At the HSE06 level, interstitial H (charge 0; as H on metal; nearest metals Zn at 1.9 Å, In at 2.2 Å, Ga at 2.2 Å, Ga at 3.1 Å and Ga at 3.3 Å) in amorphous In-Ga-Zn oxide (In:Ga:Zn = 1:3:2) (remark: not checked against measurements; a learned potential made the glass; the structure isn't a minimum in HSE06) shows an energy relative to the mean of the two neighbouring charge states (positive if this form is never stable, counting only the hydride at -1) of 2.02 eV.